Compound	Theory	Remark	Barrier height Φ_Bn [eV]	Barrier height Φ_Bp [eV]
cubic YPd3(111)/monoclinic tantalum pentoxide (100)	r2SCAN+rVV10 with HSE06 band edges	this method failed a lab check: a barrier's change between two metals on one substrate	0.42	4.27
1L molybdenum disulfide contacted by Ti3C2Cl2	r2SCAN+rVV10 with HSE06 band edges	this method failed a lab check: a barrier's change between two contacts, against spectra	0.483	1.595